Calculated properties

When Ti4Pt5Al (space group P4/mmm) (on the lattice of Ti4Ru5Al) is calculated with PBEsol, the average nearest-neighbor distance ⟨d_NN⟩ is 2.615 angstrom and the ⟨d_NN⟩ (Pt site, 8-fold coordination) is 2.626 angstrom.